{"compound": "Ba₄PI₂Br₃", "space_group": "Cm, #8", "method": "DFT-r2SCAN", "remark": "doubtful: the cell and its end members may not have kept one structure", "E_mix (ref. Ba₄PI₅ and Ba₄PBr₅, both C2/m) [meV per atom]": 10.99}
{"compound": "GaSb₂BAs₄", "space_group": "P3m1, #156", "system": "fixed GaAl₂BAs₄ cell", "method": "PET-OMAD-S (machine-learned potential)", "remark": "without LO-TO splitting", "highest optical phonon frequency at Γ [cm-1]": 605}